non-crystalline In–Ga–Zn oxide with [In]:[Ga]:[Zn] = 4:1:1, In atom (bonded to 7 O at 2.09 to 2.50 Å), melt-quench model no. 6, without defects by LAK on r2SCAN geometries (remark: such values missed their lab check, which had only other elements; a learned potential made the glass) -> quadrupole coupling C_Q of ¹¹⁵In -234 MHz
erbium-doped Hf0.5Zr0.5O2 in the polar Pca2_1 phase, Er on 6.25% of cation sites with compensating V_O on 1.56% of O sites, (111)-oriented film at -2% epitaxial strain, biaxial, one Hf15Zr15Er2O63 special quasirandom structure, uniform switching through the Pbcm phase, oxygen ions passing through the cation planes by r2SCAN+rVV10 (remark: this method missed its lab check; real films switch at far lower fields) -> intrinsic coercive field from the path's steepest slope (forward) 15.8 MV/cm, intrinsic coercive field from the path's steepest slope (backward) 14.4 MV/cm